Computed values

W2Te3S, sheet, +3% in-plane biaxial strain
functional: DFT (PBEsol)
energy relative to the unstrained cell: 21.55 meV/atom
mean in-plane stress, positive in tension: 3.376 N/m

LiScS2 (space group P3m1), +1% biaxial strain in the (0001) plane
functional: SevenNet-0+D3(BJ) (machine-learned potential)
energy relative to the unstrained cell: 0.735 meV/atom
mean in-plane stress, positive in tension: 0.545 GPa

GeSc2SeTe3 (space group Imm2), -3.6% biaxial strain in the (001) plane
functional: DFT (PBE)
energy relative to the unstrained cell: 31.41 meV/atom
mean in-plane stress, positive in tension: -5.211 GPa

Nb2W5 (space group C2/m, No. 12), ε_biax = -1% in the (010) plane
functional: MACE-MPA-0 (machine-learned potential)
energy relative to the unstrained cell: 5.127 meV/atom
mean in-plane stress, positive in tension: -5.050 GPa

Ta2WMo3C6 (space group Cm, No. 8), ε = +4.5% along [001], all other strain components zero
functional: PET-OMat-S (machine-learned potential)
energy relative to the unstrained cell: 28.40 meV/atom
uniaxial stress, positive in tension: 16.89 GPa

TiSi2O6 (space group C222, No. 21), ε_biax = +1% in the (001) plane
functional: DFT (PBEsol)
energy relative to the unstrained cell: 1.008 meV/atom
mean in-plane stress, positive in tension: 1.020 GPa

TiN, biaxially strained by +3.6% in the (001) plane, cell otherwise fixed
functional: SevenNet-l3i5 (machine-learned potential)
energy relative to the unstrained cell: 48.54 meV/atom
mean in-plane stress, positive in tension: 20.90 GPa

ScInN2 (space group R-3m, No. 166), ε_biax = +3% in the (11-20) plane
functional: DFT (PBE)
energy relative to the unstrained cell: 24.42 meV/atom
mean in-plane stress, positive in tension: 10.44 GPa

β-InSe (space group P6_3/mmc, No. 194), ε_biax = -0.8% in the (0001) plane
functional: MACE-MPA-0+D3(BJ) (machine-learned potential)
energy relative to the unstrained cell: 1.071 meV/atom
mean in-plane stress, positive in tension: -0.722 GPa

MoSn2S6 (space group R-3), -1.5% uniaxial strain along [0001]
functional: rev-vdW-DF2
energy relative to the unstrained cell: 0.378 meV/atom
uniaxial stress, positive in tension: -0.407 GPa

BaSrZr2O6 (space group Imm2, No. 44), biaxially strained by -3% in the (010) plane, cell otherwise fixed
functional: revPBE
remark: doubtful: it includes the strain energy of another functional's geometry
energy relative to the unstrained cell: 83.43 meV/atom

LuYO3 (space group P3m1), +0.5% uniaxial strain along [11-20]
functional: AM05
energy relative to the unstrained cell: 0.050 meV/atom
uniaxial stress, positive in tension: 0.325 GPa

ZnSnPAs (space group Pmm2, No. 25), uniaxial strain ε = -0.5% along [010]
functional: rev-vdW-DF2
energy relative to the unstrained cell: 0.736 meV/atom
uniaxial stress, positive in tension: -0.505 GPa

Ga2AlPAs2 (space group I-4m2, No. 119), biaxially strained by -3.6% in the (100) plane, cell otherwise fixed
functional: PET-OMAD-S (machine-learned potential)
energy relative to the unstrained cell: 32.39 meV/atom
mean in-plane stress, positive in tension: -7.098 GPa

Ga4SeS3, sheet, +0.8% uniaxial strain in its plane, at right angles to a shortest lattice vector
functional: DFT (r2SCAN)
energy relative to the unstrained cell: 0.352 meV/atom
uniaxial stress, positive in tension: 0.636 N/m

2H-InAs, ε_biax = +0.5% in the (11-20) plane
functional: GFN1-xTB (tight binding)
energy relative to the unstrained cell: 0.317 meV/atom
mean in-plane stress, positive in tension: 0.376 GPa

Ru11Rh (space group Amm2, No. 38), ε_biax = -1.2% in the (010) plane
functional: PET-OMat-S (machine-learned potential)
energy relative to the unstrained cell: 7.460 meV/atom
mean in-plane stress, positive in tension: -7.482 GPa

Pb2SnTiO6 (space group Pmm2, No. 25), biaxially strained by +1.6% in the (001) plane, cell otherwise fixed
functional: DFT (PBE)
energy relative to the unstrained cell: 5.113 meV/atom
mean in-plane stress, positive in tension: 3.672 GPa

CaGa4O7 (space group C2/c, No. 15), uniaxial strain ε = -3% along [001]
functional: GFN1-xTB (tight binding)
energy relative to the unstrained cell: 4.281 meV/atom
uniaxial stress, positive in tension: -3.388 GPa

Hf2Zr3S10, sheet, +1.2% in-plane biaxial strain
functional: DFT (PBE)
energy relative to the unstrained cell: 3.130 meV/atom
mean in-plane stress, positive in tension: 1.045 N/m

Pb7SnS4Se4 (space group Cmmm, No. 65), ε_biax = -0.5% in the (100) plane
functional: DFT (PBEsol)
energy relative to the unstrained cell: 0.485 meV/atom
mean in-plane stress, positive in tension: -0.543 GPa

ZrNb3Si2Ge2 (space group Pmm2, No. 25), ε_biax = -0.8% in the (001) plane
functional: DFT (PBEsol)
remark: doubtful
energy relative to the unstrained cell: 2.392 meV/atom

Cd3Ga2SnO8 (space group Cm), +2% biaxial strain in the (100) plane, other dimensions held
functional: MACE-MPA-0 (machine-learned potential)
energy relative to the unstrained cell: 8.621 meV/atom
mean in-plane stress, positive in tension: 4.911 GPa

InGaN2 (space group R3m, No. 160), ε_biax = +0.75% in the (0001) plane
functional: revPBE+D3
energy relative to the unstrained cell: 1.299 meV/atom
mean in-plane stress, positive in tension: 1.992 GPa